DFT results

Compound & Space group & System & Functional & Substitution energy E$_{sub}$ [eV] \\
\hline
HfCaGeO$_{5}$ & C2/c, monoclinic & Cl atom occupying an O lattice site (site 1 of 3), 1 of 20 replaced & DFT-r2SCAN & 4.54 \\
wolframite-type MgWO4 & P2/c & Sc substituting for Mg, 1 in 4 & DFT-HSE06 & -1.19 \\